Computed values

At the PBEsol level, the band of the wag of SiH2 bonded to two Si (one mode per cell) at the reacting site before the step Si2H5* → SiH* + SiH4(g) (at two bonded surface atoms (Si-Si2H5 and Si-H)) on otherwise H-terminated Si(110) (simulation cell of 1.3 nm²) shows a harmonic normal-mode frequency of 649 1/cm. According to PBEsol, the band of the Hf-Cl stretch of Cl bonded to Hf (one mode per cell) at the reacting site after the step O-HfCl3* + H2O → O-HfCl2(OH)* + HCl (earlier: HfCl4 binds at O-H and loses Cl as HCl) on α-cristobalite SiO2(101) surface with 4.9 single silanol groups per nm² (simulation cell of 1.6 nm²) (remark: such values missed their lab check in r2SCAN+rVV10; the product may have lower forms; less sure, as it couples to atoms that were held) has a harmonic normal-mode frequency of 370 1/cm. At the rev-vdW-DF2 level, the band of the Ga-N stretch of NH2 bonded to Ga (mixed with the antisymmetric Ga-N stretch of NH bonded to three Ga; skeletal bend at NH bonded to three Ga; 6 modes per cell) on GaN(10-10), with one NH2 on each top Ga and one H on each top N (1.0 nm² cell) shows an intensity-weighted average harmonic wavenumber of 593 1/cm. At the rev-vdW-DF2 level, the band of the symmetric N-H stretch of NH2 bonded to Si (one mode per cell) at the reacting site before the step N-MoF5* + NH3 → N-MoF4(NH2)* + HF (earlier: MoF6 binds at N-H and loses F as HF; one surface proton had also moved) on β-Si3N4(0001) covered with NH2 (6.0 nm⁻²) and NH (6.0 nm⁻²) (simulation cell of 1.5 nm²) (remark: such values missed their lab check in r2SCAN+rVV10) shows a harmonic normal-mode frequency of 3402 1/cm. According to PBEsol at r2SCAN's lattice, the nitrogen–carbon complex (N_O–C_O) in HfZrO4 (No. 7) (polar orthorhombic phase, Hf and Zr in alternate (001) planes, charge +1, at a 4-fold site of O, C1 symmetry, local vibrational mode: the only one, mainly a stretch of N-C) (remark: its lab check passed, but had no case like this) has a mode frequency (harmonic) of 1372 1/cm. According to r2SCAN, the hydrogen–gallium complex (H_i–Ga_In) in bixbyite In2O3 (charge +1, C1 symmetry, local vibrational mode: the 3rd highest of 4, a bend or wag of H across its bond to O) has a mode frequency (harmonic) of 908 1/cm, a harmonic vibrational frequency of the deuterated defect (H → D) of 665 1/cm and a harmonic wavenumber after ¹⁶O → ¹⁸O isotopic substitution of one oxygen atom 0.98 Å from the defect's hydrogen of 906 1/cm. According to RPBE at r2SCAN's lattice, C on O's site in monoclinic HfO2 (P21/c) (charge +4, at a 3-fold site of O, C1 symmetry, local vibrational mode: the highest of 3, mainly a stretch of O-C) (remark: its lab check passed, but had no case like this) has a mode frequency (harmonic) of 1285 1/cm. According to r2SCAN+rVV10, the band of the in-plane vibration of H bonded to three Ru (the higher in wavenumber of 2 such; one mode per cell) at the reacting site after the step aniline → NHPh* + H* (aniline dissociates at a bond to H) on bare Ru(0001) surface (simulation cell of 1.0 nm²) (remark: such values missed their lab check in r2SCAN+rVV10; the product may have lower forms) has a harmonic normal-mode frequency of 823 1/cm and a harmonic wavenumber with deuterium substituted for hydrogen of 581 1/cm. According to PBEsol at r2SCAN's lattice, a carbon interstitial (C_i) in beta-Ga2O3 (charge +4, Cs symmetry, local vibrational mode: the 3rd highest of 4 found about its light atoms, mostly of atoms other than the defect's C) (remark: its lab check passed, but had no case like this; further local modes may be missing) has a mode frequency (harmonic) of 1033 1/cm. At the PBEsol level, the band of the antisymmetric Mo-O stretch of O bonded to Mo (one mode per cell) at the reacting site after the step Si-H* + MoO2Cl2 → Si-MoO2Cl* + HCl on H-terminated 4H-SiC(0001) (one H per surface Si atom) (simulation cell of 1.0 nm²) (remark: the product may have lower forms) shows a harmonic normal-mode frequency of 974 1/cm. According to RPBE, Sb on Ge's site next to interstitial H in diamond-cubic Ge (Fd-3m) (at the measured lattice, charge 0, C3v symmetry, local vibrational mode: the 2nd highest of 2, a bend or wag of H across its bond to Ge, 2-fold degenerate) (remark: the cell may be too small) has a harmonic vibrational frequency (64-site supercell, single k-point) of 724 1/cm. According to PBEsol, the band of the symmetric Si-H stretch of SiH3 bonded to Si (one mode per cell) at the reacting site after the step SiH4(g) → SiH3* + H* (at the two atoms of one dimer (bare Si and bare Si)) on clean Si0.75Ge0.25(001)-2×1 (2.4 nm² cell) (remark: the product may have lower forms) has a harmonic normal-mode frequency of 2124 1/cm. According to r2SCAN, the hydrogen–vacancy complex (H_i–V_In) in zinc blende InP (charge -2, C3v symmetry, local vibrational mode: the 2nd highest of 3, a bend or wag of H across its bond to P, 2-fold degenerate) has a mode frequency (harmonic) of 592 1/cm, a harmonic vibrational frequency (64-site supercell, single k-point) of 616 1/cm and a harmonic vibrational frequency of the deuterated defect (H → D) of 437 1/cm. According to rev-vdW-DF2, the band of the bend of OH bonded to two Al (the 2nd highest in wavenumber of 3 such; 2 modes per cell) at the reacting site before the step O-H* + SiCl4 → O-SiCl3* + HCl on OH-terminated α-Al2O3(0001) with 15.3 bridging OH nm⁻² (simulation cell of 1.4 nm²) (remark: such values missed their lab check in r2SCAN+rVV10; less sure, as it couples to atoms that were held) has an intensity-weighted average harmonic wavenumber of 791 1/cm. According to r2SCAN, the tantalum–nitrogen complex (Ta_W–N_Se) in 2H-WSe2 (No. 194) (2H polytype, at the measured lattice, charge -1, Cs symmetry, local vibrational mode: the highest of 4) has a mode frequency (harmonic) of 599 1/cm and a harmonic vibrational frequency with the defect's ¹⁴N replaced by ¹⁵N of 580 1/cm. At the RPBE at r2SCAN's lattice level, the hydrogen–fluorine complex (H_i–F_i) in baddeleyite (ZrO2) (charge 0, C1 symmetry, local vibrational mode: the 2nd highest of 2, a bend or wag of H across its bond to O) (remark: the structure may be metastable in r2SCAN) shows a mode frequency (harmonic) of 873 1/cm.